Calculated properties

formula & symmetry & method & density of states within about 0.4 eV of the Fermi level [states/eV per atom] & spin polarisation near the Fermi level [%] & largest spin moment on one atom [μB] \\
\hline
MnFeCoNi9 & P4mm & SCAN & 0.649 & -53.82 & 3.639 \\